First-principles data

## monoclinic BeCd2HgTe4 in #6, (010) plane strained biaxially by -0.75%
PBE results
atomic volume: 32.2 Å3/atom